Computed values

| Crystal | Space group | Theory | 11 component of the elastic stiffness tensor in Voigt notation [GPa] | 12 component of the elastic stiffness tensor in Voigt notation [GPa] | 13 component of the elastic stiffness tensor in Voigt notation [GPa] | 33 component of the elastic stiffness tensor in Voigt notation [GPa] | 44 component of the elastic stiffness tensor in Voigt notation [GPa] | 14 component of the elastic stiffness tensor in Voigt notation [GPa] |
|---|---|---|---|---|---|---|---|---|
| MnCr2TiO6 | R3, no. 146 | r2SCAN+U and HSE06 | 343 | 162 | 144 | 298 | 98.6 | -3.2 |